Calculated properties

With r2SCAN with HSE06 band edges, we obtain for TlW on a HfO2 substrate (remark: a learned potential made the glass; doubtful) a hole injection barrier of 3.82 eV.

Calculations on Sr3MgO (Pm-3m) with r2SCAN+rVV10 yield an atomic volume of 29.5 Å³/atom.

Calculations on tetragonal BaTiO3(100) with a tetragonal XeF2(101) overlayer with r2SCAN+rVV10 yield a work of separation (WoS) of 0.692 J/m2, a minimum distance across the interface d_min of 2.16 Å and an interfacial dipole energy of -0.871 eV.

Calculations on R3m ZrCl2(0001) on P63/mmc WSe2(0001) with r2SCAN+rVV10 yield a work of separation (WoS) of 0.313 J/m2, a minimum distance across the interface d_min of 3.71 Å and an interfacial dipole energy of -0.136 eV.